HfZrO<sub>4</sub> (hafnium zirconate) (Pc), La incorporated on the Hf sublattice neighboring F incorporated on the O sublattice, polar orthorhombic phase, Hf and Zr in alternate (001) planes, charge +1, spin 1/2, on the O site with 1 Hf and 2 Zr at a mean 2.11 Å, about C1 symmetry, nucleus: F with 2 Zr at 2.12 to 2.21 Å and 1 La at 2.45 Å, part of the defect, 3.41 Å from the atom with the most spin
functional: HSE06
remark: a lower, rearranged state exists; in a test radical the isotropic part was over 25% off the all-electron value
isotropic ¹⁹F hyperfine coupling a: 0.35 MHz
axial ¹⁹F hyperfine coupling b (A∥ = a + 2b): 1.35 MHz

α-Al2O3 (R-3c), Rh on Al's site, charge +1, spin 1/2, about C1 symmetry
functional: DD-PBE0 on HSE06 geometries
net spin on all the Al atoms: 0.01 electrons
net spin on all the O atoms: 0.23 electrons
net spin on all the Rh atoms: 0.76 electrons

a-In–Ga–Zn–O with cation ratio In:Ga:Zn = 4:1:1, O atom (bonded to 3 In; 3.05 Å from the defect) at an O vacancy (charge 0; the missing O was bonded to 3 In; nearest metals In at 1.7 Å, In at 2.1 Å, In at 2.5 Å, In at 3.1 Å and In at 3.1 Å)
functional: r2SCAN
remark: not checked against measurements; a learned potential made the glass; it may ionize in a larger cell; with the core hole its sign may differ
initial-state O 1s binding-energy shift (relative to its element's mean in the defect-free film): -0.40 eV
initial-state O 1s binding-energy shift (relative to the same atom without the defect): -0.05 eV

thermally driven ALD of Ni<sub>2</sub>Al<sub>3</sub> on (10-11)-oriented, Al-terminated Ni<sub>2</sub>Al<sub>3</sub> with the pulse sequence Ni(MeNC(Me)NMe)2 → AlH(CH<sub>3</sub>)<sub>2</sub>, doses: 10 Pa for 2 s then 100 Pa for 10 s, with 5 s purges, Me-amd: N,N'-dimethylacetamidinate
functional: a mean-field microkinetic model on rev-vdW-DF2 (worse than guessing on published processes)
remark: this model missed its lab check; growth from the precursor alone may be false; the precursor already loosens a ligand as it lands; the model has no sink for the precursor's carbon, so any that stays limits growth; saturation is unsure, as dense layers rebuild the surface; by-products leave only because the model's crowding weakens their binding; the cycles deposit an excess of the co-reactant's metal, with solid C favoured; the co-reactant alone keeps depositing its own metal; not yet steady
net Al growth per cycle (200 °C): 6.0 atoms/nm²
net Ni growth per cycle (200 °C): 0.00 atoms/nm²

Ta(N(CH<sub>3</sub>)<sub>2</sub>)5 + N<sub>2</sub>H<sub>4</sub> → Ta(N(CH<sub>3</sub>)<sub>2</sub>)4(NH<sub>2</sub>NH) + HN(CH<sub>3</sub>)<sub>2</sub> (gas phase)
functional: r2SCAN-D4//ωB97X-D3(BJ)
remark: the same calculation in ωB97M-V missed its lab check on transition metals' reaction enthalpies
reaction enthalpy at 298 K: -22.8 kJ/mol

aqueous [Ce(C2H3O3)(H2O)7]²⁺, dodecahedral, doublet, ligand bound by 1 carboxyl O, protonated at alcohol O; ligand, in any protonation state: glycolate
functional: B3LYP-D4/C-PCM with no outer waters
O-H bond length of the most positive H: 0.971 Å
zero-point energy: 582.9 kJ/mol
coordination number of Ce: 8

clean Ru(0001), band of the antisymmetric C-H stretch of CH3 bonded to three Ru (2 modes per cell) at the reacting site after the step NMe2* → NMe* + CH3* (earlier: NMe2 is adsorbed alone), 1.0 nm² surface cell
functional: rev-vdW-DF2
remark: the product may have lower forms
mean length of the stretching bonds: 1.125 Å

bond-switching model of amorphous SiO<sub>2</sub> at normal density, one NO molecule, lowest-energy interstitial site of one cell, centre 3.14 Å from the nearest pristine host atom, shortest contact with the host N···O 3.05 Å
functional: rev-vdW-DF2 on r2SCAN+rVV10 geometries
remark: not checked against measurements; the glass is a bond-switching model; the search can miss sites where the gas takes an electron or reacts
solution energy (from the free gas, negative if bound): -0.32 eV

reaction Ni(tmeda)(CH3)Cl* + H* → Ni(tmeda)Cl* + CH4* on Al-terminated NiAl(100), tmeda: tetramethylethylenediamine
functional: r2SCAN+rVV10//rev-vdW-DF2
remark: the same calculation in rev-vdW-DF2 missed its lab check; a bond is so stretched that an adsorbate may be little more than its pieces
activation barrier from the separately adsorbed reactants: 1.21 eV

short-circuited Cu/PbTiO<sub>3</sub>/Cu heterostructure (tetragonal P4mm film, all layers (001)-oriented), t = 17 cation planes, TiO<sub>2</sub> termination, face-centred cubic Cu electrodes at the film's in-plane lattice constant, abrupt monodomain slab
functional: PBEsol with a finer k-mesh on r2SCAN+rVV10 geometries
remark: the same calculation in HSE06 missed its lab check; the electrode is strained by up to 8.7%; carriers spilled into the film in r2SCAN+rVV10, so barriers and fields reflect a pinned band edge, not the interface
electron barrier (interface that the polarization points away from): 0.46 eV
electron barrier (interface that the polarization points toward): -0.41 eV
hole barrier (interface that the polarization points away from): 1.15 eV
hole barrier (interface that the polarization points toward): 2.02 eV

fluorinated (001) surface of monoclinic HfO<sub>2</sub> with a bridging F coverage of 7.6 nm⁻², surface Hf atom (bonded to 4 O and 2 F, and to F of the adsorbate; 1.5 Å below the adsorbate-free surface's top heavy atom) beside reacted NF3 (split into NO (with O from the slab, with no bond to the surface) and 3 × F (on Hf)), 0.95 nm⁻² coverage
functional: HSE06 ΔSCF on r2SCAN+rVV10 geometries
remark: its lab check passed, but had no case like this; one of several forms of this termination; the surface is metastable, as it has a lower form; its calibration, in a metal, may not carry over; other products may be lower; less sure for a transition metal in a compound
core-level Hf 4f7/2 binding energy (from the vacuum level of the adsorbate-free surface, calibrated to one measured line): 23.65 eV

hydrogen-passivated Ge(100)-2×1 surface with one hydrogen atom on each dimer atom, etch step (*Ge)2(*GeH)GeF + HF(g) → (*Ge)2GeF2 + *GeH2 (HF breaking the Ge-Ge dimer bond), cell area 1.28 nm²
functional: transition-state theory on rev-vdW-DF2//r2SCAN+rVV10
remark: r2SCAN+rVV10 missed its lab check on barriers
log10 of the rate constant of crossing the barrier in s⁻¹ (from the adsorbed state, 25 °C): -8.8
log10 of the rate constant of crossing the barrier in s⁻¹ (from the adsorbed state, 250 °C): 0.4
log10 of the rate constant of crossing the barrier in s⁻¹ (from the adsorbed state, 600 °C): 5.4

cubic Sc2O3 (Ia-3), F on O's site next to a vacancy of O, charge -3
functional: r2SCAN
remark: leaves out electrons in basins with no nucleus
Bader charge of O (one atom 3.0 Å from the defect's centre): -1.39 e
Bader charge of O (one atom 3.2 Å from the defect's centre): -1.40 e
Bader charge of O (mean over 2 atoms 3.3 Å from the defect's centre): -1.40 e
Bader charge of Sc (one atom 3.6 Å from the defect's centre): 1.84 e
Bader charge of Sc (one atom 3.7 Å from the defect's centre): 1.69 e
Bader charge of O (one atom 3.8 Å from the defect's centre): -1.39 e

Cl elimination from adsorbed RhCl3 to adsorbed RhCl2 on Si-terminated RhSi(011) (MnP-type, lattice axes b < a < c) carrying 20.2 Rh/nm², periodic surface cell of 1.58 square nanometres
functional: r2SCAN+rVV10//rev-vdW-DF2
remark: the same calculation in rev-vdW-DF2 missed its lab check on clean surfaces' barriers; the saddle is mainly another motion than the bond's breaking
energy of the transition state relative to the gas-phase reactant: -6.56 eV

rutile titania, Pt incorporated on the Ti sublattice, charge +1, spin 1/2, about C1 symmetry, nucleus: Ti with 6 O at 1.82 to 2.12 Å, 2.12 Å from the atom with the most spin
functional: r2SCAN on HSE06 geometries
remark: hardly checked against measurements for such a metal; in a test radical the isotropic part was over 25% off the all-electron value
isotropic ⁴⁷Ti hyperfine coupling a: 2.21 MHz
axial ⁴⁷Ti hyperfine coupling b (A∥ = a + 2b): -0.15 MHz

an O vacancy with added SH near the interface of amorphous Al2O3 on amorphous InGaZnO4, 0.6 Å into the amorphous Al2O3 from interface 1
functional: r2SCAN
remark: one site in one model; a lower structure may be missing; the passivant doesn't stay bonded at the defect; includes a wider rearrangement of the stack; its depth differs with its charge; not checked against measurements
binding energy (positive if bound) relative to a free SH radical (Fermi level at mid-gap of amorphous InGaZnO4): 0.34 eV

bilayer of GaSe-type Ga2SSe (Se-Ga-Ga-S from the bottom) on GaSe in AbbA BccB stacking, stacking listed bottom to top, anions in uppercase, layers strained to a common in-plane lattice constant
functional: optB86b-vdW
remark: not checked against measurements
valence band maximum relative to the vacuum above: -5.969 eV
conduction band minimum relative to the vacuum above: -4.404 eV

Ga on W's site in amorphous W50Si20N30, mean over sites
functional: RPBE on r2SCAN geometries
remark: not checked against measurements; a learned potential made the glass; only 2 sites gave a value; sites were chosen for an easy hop of the host's atom
barrier to hop into a neighbouring W vacancy: 0.56 eV

the reaction RhCl(PF3)2* → Rh(PF3)2* + Cl* on Rh(211) precovered with 11.2 B per nm², 1.78 nm² cell
functional: RPBE//rev-vdW-DF2
remark: the surface itself rearranges; only an estimate, as no saddle converged
energy of the transition state relative to the gas-phase reactant: -2.00 eV

Mg at the coincidence interface of Mo(110) with N-terminated WC-type TaN(0001), one solute atom per 1.05 nm², matched at 15:14 surface cells, rotated by 0.4°, TaN strained by 1.4% and -0.7%
functional: PBEsol
remark: not checked against measurements; an idealized interface, with no sites tried inside the TaN
segregation energy from a substitutional site in bulk Mo (negative if bound) (most stable site): -0.92 eV

a-In–Ga–Zn–O with cation ratio In:Ga:Zn = 1:2:1, O atom (bonded to 2 In, 1 Ga and 1 Zn; 3.85 Å from the defect) at interstitial H (charge -1; as a hydroxyl; nearest metals Ga at 2.5 Å, Ga at 2.5 Å, Ga at 2.8 Å, In at 2.8 Å and In at 3.0 Å)
functional: r2SCAN
remark: such values missed their lab check; a learned potential made the glass; it may ionize in a larger cell; metals trap two of the electrons, and in HSE06 such forms are almost never as stable as charge +1; includes a lasting rearrangement of the glass
quadrupole coupling C_Q of ¹⁷O: -2.80 MHz
field-gradient asymmetry η: 0.50

Mo3Al (Pm-3n), Cr on Mo's site
functional: optB86b-vdW on r2SCAN geometries
remark: not checked against measurements
solution energy (against bulk Cr and bulk Mo): 0.45 eV

WO<sub>2</sub>Cl<sub>2</sub>* → WO<sub>2</sub>Cl* + Cl* on I-precovered, Si-terminated tetragonal WSi<sub>2</sub>(112) (5.6 I/nm²), supercell area of 1.24 nm²
functional: r2SCAN+rVV10//rev-vdW-DF2
remark: the same calculation in rev-vdW-DF2 missed its lab check on clean surfaces' barriers; the saddle has no imaginary mode on a rigid slab; the surface itself rearranges; counts from the reactant's rearranged layer; the top may be too high, as its layer is in a higher form than the reactant's; may include a further rebuilding of the surface
energy of the transition state relative to the gas-phase reactant: -1.14 eV
energy of the transition state less that on the clean surface, both relative to the gas: 1.41 eV

a-In–Ga–Zn–O with cation ratio In:Ga:Zn = 1:1:4, O atom (bonded to 4 Zn at 1.95 to 2.05 Å), defect-free, melt-quenched sample 6
functional: LAK on r2SCAN geometries
remark: such values missed their lab check; a learned potential made the glass
quadrupole coupling C_Q of ¹⁷O: 2.00 MHz

N/Mo(211) with 12.4 N atoms nm⁻² adsorbed on the originally clean surface, 0.97 nm² supercell
functional: r2SCAN+rVV10
remark: a rebuilt layer, which a real surface needn't reach; from a provisional projection; r2SCAN+rVV10's magnetism here may be an artefact
mean ICOHP of the intact back bonds to Mo before the modification (surface Mo bonded to 3 N of the added atoms): -2.36 eV
mean ICOHP of the intact back bonds to Mo after the modification (surface Mo bonded to 3 N of the added atoms): -1.15 eV

organosilicate glass (SiCOH) with one methyl group to each Si (modelled as Si22C22O33H66), reaction Si-O + H2S → Si-SH + H-O of one molecule with one Si-O bond, lowest found in a search over such bonds
functional: PBE0-D3(BJ) on r2SCAN+rVV10 geometries
remark: barely checked against measurements; the glass is a bond-switching model; probably about 0.2 eV too low, to judge by coupled cluster on molecules
transition-state energy (relative to the free gas and the empty glass): 1.27 eV

gas-phase dissociative ionization e⁻ + Ru(CO)(tBu-dad) → Ru(CO)⁺ + tBu-dad + 2 e⁻, tBu-dad: 1,4-di-tert-butyl-1,4-diazabutadiene
functional: B2GP-PLYP-D3(BJ)//ωB97X-D3(BJ)
remark: not checked against measurements; a ground state's spin is unsure
thermochemical threshold energy at 0 K: 10.88 eV

Ta<sub>2</sub>C (ditantalum carbide) (P-3m1), Mg incorporated on the Ta sublattice, element-rich limits at μ<sub>i</sub> = μ<sub>i</sub>(pure element) or where a vacancy formation energy reaches zero, other compounds neglected
functional: optB86b-vdW on r2SCAN geometries
remark: not checked against measurements
solution energy (Ta-rich, Mg from bulk Mg): 2.36 eV
solution energy (C-rich, Mg from bulk Mg): 1.36 eV

InSb (F-43m) with Se on 6.25% of the Sb sites (9.0×10²⁰ cm⁻³), periodic array of neutral dopants, at the undoped r2SCAN+rVV10 lattice, no spin-orbit coupling
functional: TASK on r2SCAN geometries
remark: the same calculation in HSE06 missed its lab check; the sampled k-points may miss some valleys
rise of the absorption edge (undoped host with as many electrons in jellium): 1.194 eV
optical effective mass (undoped host with as many electrons in jellium): 0.213 m_e
unscreened plasma energy (undoped host with as many electrons in jellium): 2.41 eV

a-In–Ga–Zn–O with cation ratio In:Ga:Zn = 5:1:6, In atom (bonded to 5 O; 3.55 Å from the defect) at interstitial H (charge -1; as H on metal; nearest metals In at 1.8 Å, In at 1.9 Å, In at 2.8 Å, Ga at 3.1 Å and In at 3.5 Å)
functional: r2SCAN
remark: not checked against measurements; a learned potential made the glass; usually not the lowest form at this charge; includes a lasting rearrangement of the glass; without the cell's charged background, about 0.2 eV higher per unit of positive charge; with the core hole its sign may differ
initial-state In 1s binding-energy shift (relative to its element's mean in the defect-free film): -0.59 eV
initial-state In 1s binding-energy shift (relative to the same atom without the defect): -0.48 eV

clean Ta(110), ordered monolayer of the sulfonic acid C10H5F17O3S (R-SO3H → RSO3* + ½ H2, R = 1H,1H,2H,2H-perfluorodecyl)
functional: rev-vdW-DF2
remark: not checked against measurements; a small difference, which magnifies errors
reaction energy per added molecule (on going from 2.61 to 3.26 per nm², negative if favourable): -3.6 eV
reaction energy per added molecule (on going from 3.26 to 3.72 per nm², negative if favourable): -2.5 eV

amorphous gallium zinc oxide with an atomic Ga:Zn ratio of 1:1, O atom (bonded to 2 Ga and 1 Zn; 3.38 Å from the defect) at interstitial H (charge -1; as H on metal; nearest metals Zn at 1.6 Å, Zn at 1.8 Å, Ga at 3.1 Å, Ga at 3.1 Å and Zn at 3.3 Å)
functional: r2SCAN
remark: such values missed their lab check; a learned potential made the glass; usually not the lowest form at this charge
quadrupole coupling C_Q of ¹⁷O: 5.73 MHz
field-gradient asymmetry η: 0.48